HSE12 gives a gallium dopant on a tin site (Ga$_{\mathrm{Sn}}$) (site 2 of 2) in Sn$_{3}$Pd$_{12}$Ca in P4/mmm (1 of 6 replaced) a density of states within about 0.4 eV of the Fermi energy of 0.268 states/eV per atom.
HSE06 gives a neutral hydrogen interstitial defect (H$_{\mathrm{i}}$) in CaGe$_{3}$S$_{4}$ in Pm (supercell size: 32 atoms) a computed gap between the highest occupied and lowest unoccupied levels of 0.000 eV.
WC predicts that the (110) face of Ni$_{5}$Ti$_{3}$ in P4/mmm (10.8 Å thin film) has a density of states within about 0.2 eV of the Fermi energy of 0.753 states/eV per atom.
PBEsol predicts that an antimony dopant on a magnesium site (Sb$_{\mathrm{Mg}}$) (site 2 of 2) in V$_{2}$Mg$_{3}$O$_{8}$ in Cmce (1 of 6 replaced) has a computed gap between the highest occupied and lowest unoccupied levels of 0.000 eV.
r2SCAN predicts that I substituting for Se in a sheet of VSe2 (7.14% I) has a total spin moment per cell of 7.999 Bohr magnetons and a largest atomic spin magnetic moment of 1.401 Bohr magnetons.
PBEsol predicts that a sodium dopant on a tin site (Na$_{\mathrm{Sn}}$) in K2NiF4-type SnBa$_{2}$O$_{4}$ (1 of 5 replaced) (remark: doubtful: differences from other cells or methods may come from unequal k-meshes, smearings or other settings) has a largest atomic spin magnetic moment of 0.506 Bohr magnetons.
PET-OMat-S (machine-learned potential) gives the (0001) face of Ga$_{2}$ZnAu$_{2}$ in P$\bar{3}$m1 (5.3 Å thin film) a specific surface energy of 0.39 J/m².
v2-sregTM predicts that a nitrogen dopant on an oxygen site (N$_{\mathrm{O}}$) (next to 2 Zr) in TaZr$_{2}$Ba$_{3}$O$_{9}$ in P$\bar{3}$m1 (1 of 18 replaced) has a density of states within about 0.4 eV of the Fermi energy of 0.150 states/eV per atom.